underdense amorphous InGaZnO4 of density 5.53 g/cm³, O atom (bonded to 2 Ga and 1 Zn; to 1 In, 2 Ga and 1 Zn without the defect; 3.20 Å from the defect) at an O vacancy with one H 2.6 Å away (charge -1; as H on metal; the missing O was bonded to 2 In and 1 Zn; the metals nearest to the vacant site are In at 1.5 Å, In at 1.9 Å, Zn at 3.3 Å, Zn at 3.4 Å and Zn at 3.5 Å); LAK on r2SCAN geometries (remark: such values missed their lab check; a learned potential made the glass; the structure isn't a minimum in HSE06; metals trap two of the electrons, and in HSE06 such forms are almost never as stable as charge +1); ¹⁷O quadrupolar coupling constant C_Q 3.37 MHz
zinc blende AlN with B on 8.33% of the cation sites and Y on 8.33% of the cation sites, stress-free, one quasi-random Al40B4Y4N48 cell; GGA-PBEsol (remark: not checked against measurements); a-axis lattice parameter 4.385 Å